Calculated properties

* YAg (110) on an As2Se3 (010) substrate: r2SCAN+rVV10 with HSE06 band edges (remark: this method failed a lab check: a barrier's change between two metals on one substrate) n-type SBH 1.37 eV, p-type SBH 0.59 eV
* CoSi2/Si(001) contact with a half-occupied Co interface layer and N dopant atoms on interfacial Si sites, 0.84 x 10^14 cm^-2: DFT (r2SCAN) (remark: another sort of site lies lower; an idealized interface; this method failed its lab check) ΔΦ_Bn (doped − undoped) -0.09 eV
* largely disordered CuTi gate electrode on a-HfO2: DFT (r2SCAN) (remark: a learned potential made the glass) work function of the separated electrode 3.545 eV, ideal work of separation with unrelaxed surfaces 4.066 J m-2
* largely disordered Mg3Pt gate electrode on a-HfO2, with 2 interfacial O atoms per nm²: DFT (r2SCAN) (remark: a learned potential made the glass; this method failed its lab check) Φ_m,eff 3.424 eV
* SrVO3/ZnO (10-10): DFT (r2SCAN) interface energy 0.90 J m-2
* NbPtSi/AlN (0001): r2SCAN with HSE06 band edges (remark: this method failed its lab check) n-type SBH 2.82 eV, p-type SBH 2.79 eV
* TaB2 (0001) on a hexagonal GaN (10-10) substrate: r2SCAN+rVV10 with HSE06 band edges (remark: this method failed a lab check: a barrier's change between two metals on one substrate) n-type SBH 1.02 eV, p-type SBH 2.18 eV
* monolayer TiS3 supported on RhTe2: r2SCAN+rVV10 work of separation without relaxation 0.354 J m-2, interfacial separation d_int 3.242 Å, WF of the contact 5.169 eV, VL shift on addition of the two-dimensional layer 0.033 eV
* Ni2B on GaAs(110): DFT (r2SCAN) interface energy 1.28 J m-2
* Sb2AsS2 (20-1) deposited on rhombohedral BaTiO3 (11-20): r2SCAN+rVV10 work of separation (WoS) 0.53 J m-2, shortest nearest-neighbour distance across the interface 2.52 Å, interface dipole 0.68 eV
* MgIr2 on AlP(001): DFT (r2SCAN) interface energy 0.67 J m-2
* Fd-3m HfMo2(111) on C2/c Y2GeO5(20-1): r2SCAN+rVV10 shortest nearest-neighbour distance across the interface 1.98 Å, interface dipole 0.57 eV
* Sb (0001) deposited on LaRh (001): r2SCAN+rVV10 work of separation (WoS) 1.83 J m-2, shortest nearest-neighbour distance across the interface 2.56 Å, contact potential difference Φ(Sb) − Φ(LaRh) 1.20 eV
* YB2/AlN (000-1): DFT (r2SCAN) interface energy 1.66 J m-2
* Pm-3m BaZrO3(100) on Fm-3m TiC(100): r2SCAN+rVV10 (remark: it rests on a soft mode; an idealized interface; this method failed its lab check) relaxed-ion inverse interface capacitance 1.2 m²/F, relaxed-ion EOT penalty 0.4 Å
* Co2FeSi (100) on a KH (100) substrate: r2SCAN+rVV10 with HSE06 band edges (remark: this method failed a lab check: a barrier's change between two metals on one substrate) n-type SBH 0.38 eV, p-type SBH 4.12 eV